Calculated properties

[HSE06-D3//r2SCAN+rVV10] dicobalt hexacarbonyl tert-butylacetylene adsorbed on α-cristobalite SiO2(101) with 4.9 Si-CH3 per nm², not dissociated, surface concentration 0.61E14 cm-2 (remark: not checked against measurements): E_ads (negative for stable adsorption) = -0.64 eV
[HSE06 hybrid DFT] wurtzite-type Al0.75Sc0.25N containing Ti at 18.8% of cation sites and charge-balancing cation vacancies at 6.25% of cation sites, cell and ions relaxed to zero stress, single Al24Sc12Ti9N48 SQS cell: static relative permittivity ε_r normal to c at constant strain = 10.97, static dielectric constant along c at fixed strain = 21.18
[ωB97M-V//PBE0-D3(BJ)] the gas-phase reaction NbCl4 → NbCl3 + Cl (remark: not checked against measurements): reaction enthalpy Δ_rH at T = 298 K = 396.1 kJ/mol
[r2SCAN+rVV10] polar o-phase HfO2 with Si replacing 12.5% of the cations plane by plane, in adjacent cation planes normal to its a axis, lowest unconstrained ferroelectric switching pathway identified for 32 f.u., Hf28Si4O64 supercell, zero external stress (remark: the saddle is unconfirmed): saddle-point volume per cation site = 33.49 Å^3, calculated band gap (at the transition state) = 4.65 eV
[RPBE//r2SCAN+rVV10] otherwise uncovered Si(001)-2×1 surface, one C atom buried just below the reacting site, reaction SiH2Cl* → SiH2* + Cl* (decomposition of an adsorbed fragment; the group's Cl moves to a surface Si atom that is two bonds from its site, and its Si atom bonds to a surface Si atom that is two bonds from its site) at the two atoms of one dimer (Si-SiH2Cl and Si-Cl), 2.36 nm² supercell (remark: not checked against measurements): E_rxn to the product, at the best site located = -1.11 eV
[r2SCAN-D4//ωB97X-D3(BJ)] the gas-phase dissociative ionization e⁻ + ZrCl3(NEt2) → ZrCl3⁺ + NEt2 + 2 e⁻ (remark: not checked against measurements): thermochemical threshold at 0 K = 11.47 eV
[r2SCAN meta-GGA] HfPdGa (No. 190), after r2SCAN structural relaxation: ρλ along the a axis at constant λ = 104 ×10⁻¹⁶ Ω m², resistivity–mean free path product for transport along c, constant-λ approximation = 18.0 ×10⁻¹⁶ Ω m², resistivity-mean free path product ρλ in the constant-λ approximation (from the orientationally averaged conductivity) = 40.1 ×10⁻¹⁶ Ω m²
[RPBE//r2SCAN+rVV10] clean Ge(001)-2x1, reaction SiH4(g) → SiH3* + H* (dissociative adsorption; SiH3 goes to the Ge atom and H to the Ga atom) at the two atoms of one dimer (bare Ge and bare Ga), 2.56 nm² supercell (remark: r2SCAN+rVV10 missed its lab check on barriers): energy barrier measured from the adsorbed state = 0.77 eV, saddle-point energy relative to the separated reactants = 0.89 eV, reverse barrier height E_b,rev = 1.25 eV, overall barrier height, largest energy difference between any state and a later, higher one = 0.89 eV
[PBE0-D3(BJ)//ωB97X-D3(BJ)] gaseous Ga(NH2)3, name: triamidogallium (remark: not checked against measurements; the ion is at best metastable): adiabatic electron affinity (AEA) = -0.18 eV, anion vertical detachment energy = 0.66 eV
[r2SCAN+rVV10] single Au adatom on H-terminated Si(111) (one H per surface Si atom) (remark: this method missed its lab check on metal adatoms; it has partly or wholly broken a bond of the surface): energy change on adsorbing an isolated atom on the surface (negative if bound) = -1.614 eV
[r2SCAN meta-GGA] LiNbO3 (No. 161), LiNbO3-type crystal, [0-111] shear loading on (01-12), cell otherwise free to relax (remark: not checked against measurements): engineering shear strain γ at the ideal shear strength = 16.6 %
[r2SCAN + T-matrix and Boltzmann transport] AlN, vacancy on the N sublattice, q = +3, defect density 1×10²⁰ cm⁻³, without phonon-carrier scattering, orientational average (remark: this method missed its lab check on dopants that give free carriers; the defect's scattering is probably a little low; a lower structure may have been missed; this charge state may not be the stable one): loss of lattice thermal conductivity (LTC) at 300 K = 59 %, extra thermal resistivity at T = 300 K = 4.2 m K/kW
[PBEsol + Landauer transport] 19.1°[111] (-1 5 -4)/(-1 2 -1) ATGB in fcc Rh (remark: the same calculation in r2SCAN missed its lab check; a form of nearly equal energy has another resistance): resistance-area product = 0.388 fΩ m², mean electron reflectivity seen from the (-1 5 -4) grain = 47.0 %, mean electron reflectivity seen from the (-1 2 -1) grain = 47.2 %, G/A (Landauer) = 1.216 ×10¹⁵ S/m²
[harmonic transition-state theory on optB88-vdW//rev-vdW-DF2] elementary step Al(C2H5)* + * → Al* + C2H5* on Al3Sc(111) (Al/Sc termination) (remark: the same calculation in rev-vdW-DF2 missed its lab check on barriers): log₁₀ of the forward rate constant k_f (s⁻¹) at 200 °C = 1.5, log₁₀ of the forward rate constant k_f (s⁻¹) at 300 °C = 3.5, log₁₀ of the forward rate constant k_f (s⁻¹) at 400 °C = 4.9, log10 of the reverse rate constant in s⁻¹ at 300 °C, per site at unit coverages = 6.5
[rev-vdW-DF2] interstitial S inside the layer in free-standing monolayer WS2 (2H) under 2% biaxial tension: favoured charge state q for E_F in the middle of the gap = 0.00 e
[B2GP-PLYP-D3(BJ)//ωB97X-D3(BJ)] reaction BCl3(OH2)(g) + e⁻ → BCl2(OH2)⁺(g) + Cl(g) + 2e⁻ (remark: not checked against measurements): thermochemical threshold at 0 K = 10.52 eV
[r2SCAN+rVV10//rev-vdW-DF2] Langmuir–Hinshelwood step MoF5* + Si(CH3)3* → MoF4* + SiF(CH3)3* on Mo(110) (remark: this method puts whole depositions too far uphill): Δ_rE for separately adsorbed species = 0.08 eV
[harmonic transition-state theory on r2SCAN+rVV10//rev-vdW-DF2] surface reaction SiHF_ads → SiF_ads + H_ads on Ti5Si3(0001), Si/Ti termination (remark: the same calculation in rev-vdW-DF2 missed its lab check on barriers; run without spin, with rev-vdW-DF2's change with spin added; the program warned about an electronic state; the barrier may be too low, as DFT didn't follow the whole path): log₁₀ of the forward rate constant k_f (s⁻¹) at 200 °C = 4.6, log₁₀ of the forward rate constant k_f (s⁻¹) at 300 °C = 6.0, log₁₀ of the forward rate constant k_f (s⁻¹) at 400 °C = 7.1, log10 of the reverse rate constant in s⁻¹ at 300 °C, per site at unit coverages = -0.3
[harmonic transition-state theory on RPBE//rev-vdW-DF2] reaction Cu(dmap)2* → Cu(dmap)* + dmap* on Al-terminated θ-CuAl2(001) precovered with 3.8 CH3 per nm², 1.83 nm² cell, dmap: 1-dimethylamino-2-propoxide (remark: the surface itself rearranges; the layer rearranges into a higher form than its reference, and a lower one may exist; the saddle has no imaginary mode on a rigid slab; the search may have missed a lower arrangement of the layer; may be too fast, as any rise to the separated fragments isn't counted): log₁₀ of the forward rate constant k_f (s⁻¹) at 200 °C = 12.2, log₁₀ of the forward rate constant k_f (s⁻¹) at 300 °C = 12.2, log₁₀ of the forward rate constant k_f (s⁻¹) at 400 °C = 12.3
[ωB97M-V without VV10//ωB97X-D3(BJ)] gaseous Sn(SH)4, name: tetrakis(sulfanyl)tin (remark: not checked against measurements): rotationally averaged electronic polarisability in the static limit = 19.2 Å^3
[PBEsol on r2SCAN geometries] TiAl3 (I4/mmm), Co migration by the vacancy mechanism, on Al's site, paired with a vacancy of Al: magnetic moment of the cobalt atom in the minimum-energy configuration = 0.51 μB
[rev-vdW-DF2] atomic Cl adsorbed on Co/Si-terminated CoSi(100) precovered with 16.6 Si per nm², 1.56 nm² cell (remark: this method missed its lab check on clean surfaces; the surface itself rearranges; the layer rearranges into a lower form than its reference): adsorption energy (negative values indicate binding) = -4.37 eV
[HSE06-D3(BJ)//r2SCAN+rVV10] a-HfO2 with an OH site density of 6.7 sites/nm², inhibitor layer of hexafluoroacetylacetone (enol) (bound by Hhfac + OH* → C5HO2F6* + H2O), surface cell area 1.19 nm² (remark: r2SCAN+rVV10 missed its lab check on layers' densities and losses; one patch of a glass that a learned potential made): reaction energy per added molecule from 0 to 0.8 per nm² = -0.87 eV, reaction energy per added molecule from 0.8 to 1.7 per nm² = -0.80 eV, reaction energy per added molecule from 1.7 to 2.5 per nm² = -0.42 eV, reaction energy per added molecule from 2.5 to 3.3 per nm² = 0.84 eV
[B2GP-PLYP-D3(BJ)//ωB97X-D3(BJ)] gas-phase ion-pair formation e⁻ + HfCl(OMe)3 → Hf(OMe)3⁺ + Cl⁻ + e⁻ (remark: not checked against measurements): thermochemical threshold at 0 K = 7.83 eV
[optB88-vdW//r2SCAN+rVV10] clean Ru(0001) surface, reaction Hf(NMe2)4 → C8H23HfN4* + H* (by C-H scission; Hf(NMe2)4 = tetrakis(dimethylamido)hafnium) at a full inhibitor layer of diethyl sulfide (bound by Et2S → C2H5S* + C2H5*; 2.5 per nm²), surface cell area 1.57 nm² (remark: not checked against measurements; the inhibitors move aside, over an unknown barrier): E_TS − E(separated reactants) = 0.23 eV, reaction barrier from the adsorbed state = 1.30 eV, change in transition-state energy due to the inhibitor (inhibited − uninhibited, most favorable site on each) = 2.96 eV, reaction energy to the adsorbed products, relative to the separated reactants = -0.31 eV
[r2SCAN ΔSCF on r2SCAN+rVV10 geometries] InGaZnO4 (amorphous, 6.9 surface OH per nm²), C atom (bonded to 3 H and Al; C-Al 1.97 Å) of intact adsorbed AlMe2Cl, coverage 0.86 × 10¹⁴ cm⁻² (remark: not checked against measurements; one small patch, and a learned potential made the glass; the surface is metastable, as it has a lower form; a bond of the surface opens): ΔBE(C 1s) vs. C bonded to 3 H and Al in AlMe2Cl(g) = -1.57 eV, initial-state part of the C 1s shift (relative to C bonded to 3 H and Al in gaseous AlMe2Cl) = -0.44 eV, final-state (screening) part of the C 1s shift (relative to C bonded to 3 H and Al in gaseous AlMe2Cl) = -1.13 eV
[rev-vdW-DF2] pair of identically oriented GaS monolayers stacked as AbbA BccB, bottom-up stacking notation, uppercase anions, clamped-ion calculation with symmetric dual-gate doping and 300 K carriers, vacuum potentials extrapolated to the plane halfway between the outermost atoms and taken as top minus bottom (remark: the same calculation in r2SCAN+rVV10 missed its lab check): electrostatic potential difference across the stack at an electron concentration of 3×10¹³ cm⁻² = 0.9 mV
[PBE0-D3(BJ)//ωB97X-D3(BJ)] free-electron attachment to vapor-phase NBr3 releasing one bromine atom and leaving NBr2⁻ as a loosely bound adduct of its fragments (remark: not checked against measurements): thermochemical threshold at 0 K = -1.19 eV
[r2SCAN + Boltzmann transport with a constant relaxation time] CaPb3 (Pm-3m), r2SCAN structure (remark: this method missed its lab check on Hall coefficients for a constant mean free path; the lattice has imaginary phonons at 295 K in one or more functionals): ordinary Hall coefficient for ω_cτ ≪ 1 at 295 K (R_H < 0 for electrons) = -8.16 ×10⁻¹⁰ m³/C
[rev-vdW-DF2] a 4-layer stack of H-MoTe2 in AbA BcB CaC AbA stacking, sites lettered from the bottom, anions in capitals, in an applied vertical field D/ε0, positive upward, atoms held fixed, steps are vacuum above minus below, without the applied field's own drop (remark: not checked against measurements): dipole potential step at E_ext = -2 V/nm = -5295.5 mV, dipole potential step at E_ext = -1 V/nm = -2734.8 mV, dipole potential step at E_ext = -0.4 V/nm = -1199.7 mV, dipole potential step at E_ext = 0 V/nm = -175.8 mV, dipole potential step at E_ext = 0.4 V/nm = 848.1 mV, dipole potential step at E_ext = 1 V/nm = 2383.5 mV
[HSE06 + transition-state theory with a kT/h prefactor] N vacancy close to the Si3N4/GaN interface for the two polar orientations of GaN, 3.9 Å into the GaN from interface 1, the Ga face, (0001), of GaN against Si3N4, total charge +2, reaction: H in the N vacancy → the vacancy + H on a nearby anion (remark: one path at one site in one model; a higher saddle may be missing; not checked against measurements): common logarithm of the forward rate coefficient in s⁻¹, with zero-point correction, at 125 °C = -15.6, common logarithm of the forward rate coefficient in s⁻¹, with zero-point correction, at 400 °C = -3.7
[scalar-relativistic r2SCAN] free pair of neutral argon and rubidium atoms, lowest electronic state found, unrestricted calculation: excess of α over β electrons at an interatomic distance of 0.2 Å = 1, excess of α over β electrons at an interatomic distance of 0.25 Å = 1, excess of α over β electrons at an interatomic distance of 0.3 Å = 1, excess of α over β electrons at an interatomic distance of 0.35 Å = 1, excess of α over β electrons at an interatomic distance of 0.4 Å = 1, excess of α over β electrons at an interatomic distance of 0.45 Å = 1